At the PBEsol level, Hf<sub>0.5</sub>Zr<sub>0.5</sub>O<sub>2</sub>:Ti (Pca2₁, Ti on 3.12% of cation sites) (zero stress, one Zr<sub>16</sub>Hf<sub>15</sub>TiO<sub>64</sub> SQS supercell, best unconstrained minimum-energy path found for switching 32 f.u.) (remark: not checked against measurements; its saddle is one of uniform reversal) shows a switching barrier E<sub>b</sub> of 51.9 meV per formula unit. At the HSE06 level, Ir at a substitutional site in diamond (carbon) (most stable configuration of each charge state) shows a trace of the relaxation volume tensor for q = -1, E<sub>F</sub> at the VBM of 14.1 Å3, a defect relaxation volume in charge state -1 at E<sub>F</sub> = E<sub>CBM</sub> of 13.2 Å3, a formation energy shift per percent of tensile biaxial (001) strain, q = -1, at E<sub>F</sub> = E<sub>V</sub> of -727 meV/%, a strain sensitivity of the defect formation energy under [110] uniaxial tensile stress, signed minimum over orientations (q = -1, Fermi level at VBM) of -414 meV/% and a max. dE_f/dε over orientations (uniaxial stress ∥ [110], tensile ε > 0, q = -1, E<sub>F</sub> = E<sub>VBM</sub>) of -306 meV/%. According to r2SCAN+rVV10 on rescaled rev-vdW-DF2 geometries, substitutional Ru at a site 2.1 Å below the Mo(110) surface (remark: the same calculation in rev-vdW-DF2 missed its lab check on pure metals) has an E<sub>sub</sub> (Ru replacing Mo, solid Ru and Mo as references) of 0.67 eV and an E<sub>segr</sub> from a like site at 4.4 Å depth to this site (negative if exothermic) of 0.05 eV. According to HISS + transition-state theory with a kT/h prefactor, regular network In-O bond near the interface of a-InGaZnO<sub>4</sub> with an a-Al<sub>2</sub>O<sub>3</sub> overlayer (2.0 Å into the amorphous InGaZnO4 from interface 1, total charge 0, reaction: In-O + H2 → In-H + H-O) (remark: one path at one site in one model; the bonds that change differ from those named; an end point may not be fully relaxed; not checked against measurements) has a log10 of the forward rate constant (s⁻¹) from the ZPE-corrected barrier at 125 °C of 3.2, a log10 of the forward rate constant (s⁻¹) from the ZPE-corrected barrier at 400 °C of 7.4, a log10 k<sub>r</sub> (s⁻¹, ZPE-corrected, T = 125 °C) of -5.9 and a log10 k<sub>r</sub> (s⁻¹, ZPE-corrected, T = 400 °C) of 2.0.